Calculations on the (110) facet of titanium niobium silicide TiNbSi<sub>4</sub> (space group F222, orthorhombic) (film 4.2 angstroms in thickness) with LDA yield an E<sub>vac</sub> − E<sub>F</sub> of 4.38 eV.